At the PET-MAD-S 1.6 (machine-learned potential) level, NbMoAs2 [No. 11] shows a ΔHf of -0.50 eV atom⁻¹. According to GGA-PBEsol, ScCoSi [Pnma] has a ΔHf of -0.91 eV atom⁻¹. At the MACE-MPA-0 (machine-learned potential) level, CsRbY2Cd2N4 [P222] shows a ΔHf of -0.22 eV atom⁻¹. At the GGA-PBEsol level, orthorhombic WP shows a ΔHf of -0.47 eV atom⁻¹.